First-principles data

Li8SiGeO8 in Amm2, uniaxially strained by +0.8% along [010] by GGA-PBEsol => calculated smallest direct gap 4.507 eV
ScAgTi2O6 in I-42m by r²SCAN => calculated band gap 1.8 eV
Cd4S3Se in Amm2, uniaxially strained by -1.5% along [010] by Stillinger-Weber (force field) => energy relative to the unstrained cell 1.866 meV/atom, uniaxial stress, positive in tension -1.541 GPa
Hf2SnGeO8 in Immm by GGA-PBEsol => volume 12 Å³/atom
Pb5S3Se2 in R-3m, (0001) in-plane biaxial strain of +4.5% by GGA-PBEsol => energy relative to the unstrained cell 24.27 meV/atom, mean in-plane stress, positive in tension 3.139 GPa
WMoS2Se2 in Pm, (001) in-plane biaxial strain of -1.5% by LDA => hole mass (harmonic mean over directions) 0.850 m_e
TlGaSeTe in P-6m2 by LDA => formation energy -0.2 eV/atom
Zn3CTe in Pmmm by MACE-MPA-0 (machine-learned potential) => volume 19 Å³/atom
SrAl2ZrO6 in P4/mmm by GGA-PBE => calculated band gap 1.7 eV
Pd2Ni2AuIn5 in Pm, (001) in-plane biaxial strain of -2% by PET-MAD-S 1.6 (machine-learned potential) => volume 18 Å³/atom
Ti3InN4 in Pm-3m by PET-OMAD-S (machine-learned potential) => formation energy -1.2 eV/atom
YSc2N3 in C2/m, +1.5% biaxial strain in the (001) plane by MACE-MPA-0+D3(BJ) (machine-learned potential) => energy relative to the unstrained cell 7.443 meV/atom, mean in-plane stress, positive in tension 6.337 GPa